First-principles data

Al2PAs (#160), neutral Al_P defect (site 2 of 2), 32-atom cell
functional: DFT (PBE)
average outward relaxation of the first-neighbor shell around the defect: 0.143 Å
largest atomic shift in the host crystal: 0.162 Å

Cu3Au-type PtCu3, neutral Cu_Pt defect, 32-atom cell
functional: DFT (PBEsol)
average outward relaxation of the first-neighbor shell around the defect: -0.031 Å
largest atomic shift in the host crystal: 0.031 Å

Cd3SSeTe (#156), neutral V_Se defect, under -1.5% of biaxial strain in the (0001) plane (on the ordered crystal's own axes), 24-atom cell
functional: DFT (PBEsol)
average outward relaxation of the first-neighbor shell around the defect: -0.264 Å
largest atomic shift in the host crystal: 0.855 Å

Lu2Si4TaNbO16 (#115), neutral V_Si defect (site 1 of 3), 24-atom cell
functional: DFT (PBE)
average outward relaxation of the first-neighbor shell around the defect: -0.236 Å
largest atomic shift in the host crystal: 1.227 Å

theta-aluminum oxide, neutral V_O defect (site 2 of 3), 30-atom cell
functional: DFT (PBEsol)
average outward relaxation of the first-neighbor shell around the defect: -0.080 Å
largest atomic shift in the host crystal: 0.149 Å

GaAl3O6 (#146), neutral V_O defect (site 1 of 2), 40-atom cell
functional: DFT (PBEsol)
average outward relaxation of the first-neighbor shell around the defect: -0.032 Å
largest atomic shift in the host crystal: 0.150 Å

Na2SrCdSb2 (#26), neutral V_Cd defect, 24-atom cell
functional: DFT (r2SCAN)
average outward relaxation of the first-neighbor shell around the defect: 0.018 Å
largest atomic shift in the host crystal: 0.284 Å

stishovite (silica) (#136), neutral V_Si defect, 24-atom cell
functional: DFT (LDA)
average outward relaxation of the first-neighbor shell around the defect: 0.102 Å
largest atomic shift in the host crystal: 0.130 Å

Y2TeO6 (#148), neutral V_Y defect, 36-atom cell
functional: DFT (PBEsol)
average outward relaxation of the first-neighbor shell around the defect: 0.269 Å
largest atomic shift in the host crystal: 0.440 Å

Bi4InSbTe9 (P1), neutral Bi vacancy (site 4 of 4), 30-atom cell
functional: PBE+D3(BJ)
average outward relaxation of the first-neighbor shell around the defect: -0.033 Å
largest atomic shift in the host crystal: 0.508 Å

Ge2As2Te5 (#164), neutral V_Te defect (next to 3 As), 36-atom cell
functional: rVV10
average outward relaxation of the first-neighbor shell around the defect: -0.028 Å
largest atomic shift in the host crystal: 0.301 Å

MnS (R-3m), neutral S vacancy, 28-atom cell
functional: DFT (r2SCAN)
average outward relaxation of the first-neighbor shell around the defect: -0.164 Å
largest atomic shift in the host crystal: 0.398 Å

Sc2BiO4Cl (#123), neutral V_Bi defect, 32-atom cell
functional: DFT (PBEsol)
average outward relaxation of the first-neighbor shell around the defect: 0.211 Å
largest atomic shift in the host crystal: 0.211 Å

Na3Sc3Ag6As4P2 (P321), neutral Ag-on-As antisite (next to 6 Ag and 3 Na), 36-atom cell
functional: DFT (PBE)
average outward relaxation of the first-neighbor shell around the defect: 0.049 Å
largest atomic shift in the host crystal: 0.083 Å

SnGe4Si7 (#1), neutral V_Si defect (site 6 of 7), 24-atom cell
functional: DFT (r2SCAN)
average outward relaxation of the first-neighbor shell around the defect: -0.438 Å
largest atomic shift in the host crystal: 1.852 Å

InGa4AlP6 (P3m1), neutral Al-on-P antisite (site 2 of 6), 36-atom cell
functional: DFT (r2SCAN)
average outward relaxation of the first-neighbor shell around the defect: 0.067 Å
largest atomic shift in the host crystal: 0.211 Å